When sequential thermal exposure of Ni/Si-terminated NiSi(010) (axes b < a < c) to Ni(allyl)Cp and then Si2H6 for NiSi ALD (doses: 10 Pa for 2 s then 100 Pa for 10 s, with 5 s purges) is calculated with a mean-field microkinetic model on r2SCAN+rVV10//rev-vdW-DF2 (worse than guessing on published processes) (remark: this model missed its lab check; growth from the precursor alone may be false; the precursor already loosens a ligand as it lands; the model has no sink for the precursor's carbon, so any that stays limits growth; saturation is unsure, as dense layers rebuild the surface; no growth of NiSi, with solid C favoured; that may be false, as this functional puts deposition too far uphill; a gap in growth may be false, as a full layer can jam in the model), the net growth per cycle of nickel at a deposition temperature of 200 °C is 0.026 atoms/nm², the net growth per cycle of silicon at a deposition temperature of 200 °C is 0.051 atoms/nm², the net growth per cycle of nickel at a deposition temperature of 400 °C is 0.00 atoms/nm² and the net growth per cycle of silicon at a deposition temperature of 400 °C is 0.00 atoms/nm².

When thermal Ni ALD on Ni(111) with Cp2Ni dosed first, NH3 second and H2 third (doses: 10 Pa for 2 s then 100 Pa for 10 s then 100 Pa for 10 s, with 5 s purges) is calculated with a mean-field microkinetic model on rev-vdW-DF2 (worse than guessing on published processes) (remark: this model missed its lab check; the model has no sink for the precursor's carbon, so any that stays limits growth; self-limited growth, with solid C favoured), the net growth per cycle of nickel at a deposition temperature of 200 °C is 0.28 atoms/nm².